Computed values

Within r2SCAN, B at the Σ19 (116)[1-10] symmetric tilt grain boundary in bcc W (substitutional at the most compressed W site, one solute per 0.62 nm²) (remark: this method missed its lab check) is found to have a solute trapping energy relative to an interstitial site in bulk W, negative if trapped of -3.06 eV.